- bare zinc-blende ZnS(110), recoil ejection of S from the surface, kick along the outward normal to the S atom, which has 4 S-Zn bonds to the surface and lies 2.05 Å below the highest atom, 1.22 nm² cell at 0 K: r²SCAN mean length of its S-Zn bonds to the surface before the kick 2.32 Å, Bader charge on the kicked S atom before the kick -0.93 e, mean Bader charge ⟨q_Zn⟩ of its bonding partners before the recoil 0.92 e